Calculated properties

* KN9O2Zr10 (space group No. 160): DFT (r2SCAN) volume per atom 12 Å³/atom
* Ba2F2HgMgP2 (space group No. 115): r²SCAN+rVV10 rigidity modulus 32 GPa, modulus of elasticity 81 GPa